Calculated properties

body-centered cubic silicon (#229)
functional: HSE
density of states within about 0.2 eV of the Fermi energy: 0.386 states/eV per atom
mean carrier speed at the Fermi energy: 21.17 10⁵ m/s

monoclinic Sn$_{2}$MoS$_{2}$Se$_{4}$ (#12)
functional: rev-vdW-DF2
volume per atom: 23.4 A^3/atom

tetragonal V$_{5}$Se$_{4}$ (#87)
functional: GGA-PBEsol
volumetric mass density: 6.867 g cm⁻³
mean nearest-neighbor separation: 2.456 Å
unit-cell parameter a: 9.191 Å
c-axis length: 3.267 Å
average V-site bond length (first coordination sphere): 2.764 Å

tetragonal GaNaGeSe$_{4}$ (#82), with the lattice vectors of AgGaGeSe$_{4}$
functional: HSE
calculated band gap: 2.96 eV

MnNi6Cu (P4/mmm)
functional: HSE
density of states within about 0.2 eV of the Fermi energy: 0.470 states/eV per atom
DOS spin polarization near E$_{F}$: -44.32 %
largest single-site spin moment (m$_{max}$): 3.986 μ_B

trigonal Cd$_{5}$BeS$_{2}$Te$_{4}$ (#156)
functional: PET-OMat-S (machine-learned potential)
remark: without LO-TO splitting
top zone-centre optical mode: 556 cm⁻¹

tetragonal Ag$_{3}$Ni$_{4}$Co (#99)
functional: PBEsol+DMFT
max. long-lived d moment (PM state): 1.562 μ_B
largest unscreened (instantaneous) d-shell local moment: 1.831 μ_B

C10H9ClN2O (P-1)
functional: rVV10
remark: doubtful: the cell isn't fully relaxed
calculated lowest direct band-gap energy E$_{dir}$: 2.912 eV